Calculated properties

1. In2Te (Cmcm), (010) surface, 12.9 Å film: r2SCAN workfunction 4.5 eV
2. tetragonal AsO<sub>4</sub>Pd (I4<sub>1</sub>md, No. 109), (110) surface plane, 4.6 Å thick film: LDA workfunction 7.5 eV